Computed values

r2SCAN meta-GGA gives an In atom (bonded to 5 O; 2.51 Å from the defect) at an O vacancy holding two H (charge 0; as two H on metals; the missing O was bonded to 1 In, 1 Ga and 2 Zn; nearest metals Ga at 1.9 Å, Zn at 2.2 Å, In at 2.4 Å, Zn at 2.5 Å and Ga at 3.5 Å) in non-crystalline InGaZnO₄ formed by cooling at 3 kelvin per picosecond (remark: not checked against measurements; a learned potential made the glass; with the core hole its sign may differ) an initial-state In 1s binding-energy shift (relative to its element's mean in the defect-free film) of 0.52 eV and an initial-state In 1s binding-energy shift (relative to the same atom without the defect) of 0.01 eV.